Q: What does r2SCAN give for CoPt2Se4 (C2/m)?
A: The net magnetic moment is 0.00 μB per atom.

Task: estimate the r2SCAN result for Pd2CuSn (P4/mmm).
Answer: net magnetic moment 0.00 μB per atom

Q: What does r2SCAN give for Mn2Cu3Ge3 (P63/mcm)?
A: The net magnetic moment is 0.00 μB per atom.

Q: What does r2SCAN give for KIrB (P63/mmc)?
A: The net magnetic moment is 0.00 μB per atom.

Task: estimate the r2SCAN result for Cr3GeN (Pmc21).
Answer: net magnetic moment 0.00 μB per atom

Task: estimate the r2SCAN result for Ni3CuBe2Si2 (P-4m2).
Answer: net magnetic moment 0.00 μB per atom

Task: estimate the r2SCAN result for Y2BiO2 (I4/mmm).
Answer: net magnetic moment 0.00 μB per atom

Q: What does r2SCAN give for KNaCuAu3 (R3m)?
A: The net magnetic moment is 0.00 μB per atom.

Task: estimate the r2SCAN result for RbAlAsH (P3m1).
Answer: net magnetic moment 0.00 μB per atom

Task: estimate the r2SCAN result for ScTiCo2 (Fm-3m).
Answer: net magnetic moment 0.27 μB per atom

Q: What does r2SCAN give for MnPd2Be (P4/mmm)?
A: The net magnetic moment is 0.00 μB per atom.

Task: estimate the r²SCAN+U+rVV10 result for perovskite KNiF3 (Pm-3m).
Answer: net magnetic moment 0.00 μB per atom